scheelite-type calcium molybdenum oxide in I41/a, tetragonal, substitutional Cu impurity at the Ca site, 1/4 substitution
functional: DFT-r2SCAN
total magnetic moment per cell: 1 Bohr magnetons
largest single-site spin moment (m_max): 0.690 Bohr magnetons

orthorhombic Sc3AlO6 in Cmc21, orthorhombic, substitutional Cl impurity at the O site (site 2 of 4), 1/24 substitution
functional: AM05
total magnetic moment per cell: 1 Bohr magnetons
largest single-site spin moment (m_max): 0.096 Bohr magnetons

Hf2GeSiO8 in Cmm2, V substituting for Si, 1 in 4
functional: DFT-r2SCAN
total magnetic moment per cell: 1 Bohr magnetons
largest single-site spin moment (m_max): 0.849 Bohr magnetons

tetragonal Fe6Ga2N in P4/mmm, tetragonal, substitutional Mn impurity at the Fe site (12-fold site), 1/24 substitution
functional: DFT-HSE06
total magnetic moment per cell: 64.21 Bohr magnetons
largest single-site spin moment (m_max): 3.719 Bohr magnetons

1T-PtS2 in P-3m1, Re substituting for Pt, 1 in 9
functional: DFT-r2SCAN
total magnetic moment per cell: 2.999 Bohr magnetons
largest single-site spin moment (m_max): 2.263 Bohr magnetons

tetragonal PtS (platinum monosulfide) in P42/m, tetragonal, substitutional Cr impurity at the Pt site (site 3 of 3), 1/16 substitution
functional: DFT-PBEsol
total magnetic moment per cell: 4 Bohr magnetons
largest single-site spin moment (m_max): 3.248 Bohr magnetons

delafossite copper(I) gallium oxide, substitutional Pd impurity at the Cu site, 7.69% Pd-doped
functional: DFT-PBEsol
total magnetic moment per cell: 0.932 Bohr magnetons
largest single-site spin moment (m_max): 0.253 Bohr magnetons

zinc blende ZnSe, substitutional Ni impurity at the Zn site, 12.5% Ni-doped
functional: DFT-r2SCAN
total magnetic moment per cell: 2 Bohr magnetons
largest single-site spin moment (m_max): 1.315 Bohr magnetons

cubic Ba2UMnO6 in Fm-3m, cubic, neutral antisite Mn on the U sublattice, cell size N_atoms = 40
functional: AM05+U
total magnetic moment per cell: 21 Bohr magnetons
largest single-site spin moment (m_max): 4.511 Bohr magnetons

monoclinic Y2VO5 in C2/c, monoclinic, substitutional S impurity at the O site (site 2 of 5), 1/20 substitution
functional: WC
total magnetic moment per cell: 4 Bohr magnetons
largest single-site spin moment (m_max): 0.951 Bohr magnetons

monoclinic Bi3SbSe3Te3 in Cm, monoclinic, substitutional Pb impurity at the Bi site (site 2 of 3), 1/9 substitution
functional: HSE06+D3(BJ)
remark: doubtful
total magnetic moment per cell: 0.500 Bohr magnetons
largest single-site spin moment (m_max): 0.091 Bohr magnetons

tetragonal FeNi2S4 in I41/amd, tetragonal, neutral S vacancy, cell size N_atoms = 28
functional: DFT-HSE06
remark: doubtful
total magnetic moment per cell: 6 Bohr magnetons
largest single-site spin moment (m_max): 3.527 Bohr magnetons

Cd6SSe3Te2 in Pm, Sb substituting for Te (site 1 of 2), 1 in 8
functional: DFT-PBEsol
remark: doubtful
total magnetic moment per cell: 0.164 Bohr magnetons
largest single-site spin moment (m_max): 0.034 Bohr magnetons

KFeMo2O8 in P-3, neutral Fe-on-Mo antisite, 36-atom cell
functional: DFT-PBEsol
total magnetic moment per cell: 17 Bohr magnetons
largest single-site spin moment (m_max): 3.749 Bohr magnetons

trigonal CsCdVCl6 in P312, trigonal, neutral Xe in an interstitial position, cell size N_atoms = 27
functional: TASK
total magnetic moment per cell: 6 Bohr magnetons
largest single-site spin moment (m_max): 2.025 Bohr magnetons

trigonal Ga7AlTe3Se5 in P3m1, trigonal, substitutional Cl impurity at the Se site (site 2 of 5), 1/15 substitution
functional: rVV10
remark: doubtful
total magnetic moment per cell: 0.418 Bohr magnetons
largest single-site spin moment (m_max): 0.036 Bohr magnetons